Simulation summary

The Pt_Ag defect in AgCa2In (space group Fm-3m, cubic) (1 in every 8 substituted) was studied in GGA-PBEsol, where its electronic density of states near the Fermi level (within about 0.4 eV) equals 0.629 states/eV per atom.
The (100) surface of LaIrGeN (space group P4/nmm) (8.1 Å film) was studied in SevenNet-l3i5 (machine-learned potential), where its surface formation energy equals 0.96 J m-2.
Within r2SCAN+SOC, the Ge_Ga defect in Cu2GaHf2 (space group P4/mbm, tetragonal) (1 in every 6 substituted) is found to have an electronic density of states near the Fermi level (within about 0.4 eV) of 0.506 states/eV per atom.
Within HISS, the Pt_Pd defect (next to 6 Sn and 3 Y) in PdSnY (space group P31m, trigonal) (1 in every 9 substituted) is found to have an electronic density of states near the Fermi level (within about 0.4 eV) of 0.295 states/eV per atom.
Within CHGNet 0.3.0 (machine-learned potential), AgCu2Ni3O6 (space group C2/m, monoclinic) is found to have a bulk modulus K of 103 GPa.
The neutral N_i defect in NNb (space group P-62m, hexagonal) (N-rich environment, 36 atoms per supercell) was studied in r2SCAN meta-GGA, where its E_form equals 0.96 eV.
Within r2SCAN+D3(BJ), AsClSe (space group C2/m, monoclinic) is found to have an E_f of -0.43 eV atom⁻¹.
The neutral Cu_Al defect (site 1 of 7) in Al7CuPt4 (space group R3m, rhombohedral) (cell size N_atoms = 48) was studied in AM05, where its electronic density of states near the Fermi level (within about 0.4 eV) equals 0.387 states/eV per atom.
Within DFT-LDA, the MoV6(100) surface (space group C2/m, monoclinic) (t_film = 8.9 Å) (remark: doubtful: it includes the strain energy of another functional's geometry) is found to have a surface formation energy of 3.18 J m-2.
The neutral V_Ga defect (site 7 of 7) in Ga7P3Sb4 (space group Cm, monoclinic) (supercell size: 42 atoms, reference: pure elements) was studied in SG4 (remark: doubtful: it includes the strain energy of another functional's geometry), where its E_form equals 1.22 eV.
The Ta_Nb defect (site 3 of 6) in Nb3S5 (space group P1, triclinic) (1 in every 12 substituted) was studied in HSE06 hybrid DFT, where its substitution energy equals 0.13 eV.
Within GGA-PBEsol, the LaNiP2Sc(10-10) surface (space group P6_3mc, hexagonal) (t_film = 13.8 Å) is found to have an electronic density of states near the Fermi level (within about 0.2 eV) of 0.477 states/eV per atom.
Within r2SCAN-L, the Ir_Pt defect in AgPt2Zr (space group I4/mmm, tetragonal) (1 in every 16 substituted) (remark: doubtful: it includes the strain energy of another functional's geometry) is found to have a substitution energy of 0.51 eV.
Within EAM (force field), MoTi4 (space group P2_1/m, monoclinic) (remark: doubtful: it relaxed to a cell whose proportions differ from the given one's by over 8%) is found to have an average volume per atom of 17.3 Å³/atom.
Nb2Ti (space group I4/mmm, tetragonal) was studied in BEEF-vdW, where its electronic density of states near the Fermi level (within about 0.4 eV) equals 1.647 states/eV per atom.
Within PBEsol+DMFT, Hf4MoIr3 (space group Fmmm) is found to have a largest long-lived d-shell local moment in the paramagnetic state of 0.026 μ_B, a largest instantaneous d-shell magnetic moment of 1.625 μ_B and a ratio of the quasiparticle effective mass to the band mass of 1.009.